Computed values

Task: estimate the r2SCAN ΔSCF on r2SCAN+rVV10 geometries result for a Cl atom (bonded to Mo) of intact adsorbed MoCl5 on clean Si(100)-p(2×2) surface with asymmetric dimers (coverage 0.85 per nm²) (remark: not checked against measurements; may be in another magnetic state; at best metastable, as a reacted form is lower).
Answer: initial-state component of the Cl 2p3/2 binding energy shift with respect to Cl bound to H in gaseous HCl 0.01 eV

Q: What does r2SCAN ΔSCF on r2SCAN+rVV10 geometries give for a Cl atom (in Cl2HSi; bonded to Si) of reacted SiHCl3 (split into Cl2HSi (on Cu and O) and Cl (on Cu)) on pristine Cu<sub>2</sub>O (111) facet (coverage 0.81 per nm²) (remark: not checked against measurements; another termination may be more stable; the surface is metastable, as it has a lower form; includes a rearrangement of the slab; other products may be lower)?
A: The initial-state component of the Cl 2p3/2 binding energy shift with respect to Cl bound to Si in gaseous SiHCl<sub>3</sub> is 0.48 eV.

Task: estimate the r2SCAN ΔSCF on r2SCAN+rVV10 geometries result for a Cl atom (bonded to Ge) of intact adsorbed GeCl4 on clean (111) surface of iridium (coverage 0.98 per nm²) (remark: not checked against measurements; partly dissociated, with a bond stretched by over 18%; at best metastable, as a reacted form is lower).
Answer: Cl 2p3/2 BE shift, initial-state part (adsorbate-free surface WF added, reference: Cl bonded to Ge in gas-phase GeCl<sub>4</sub>) -0.27 eV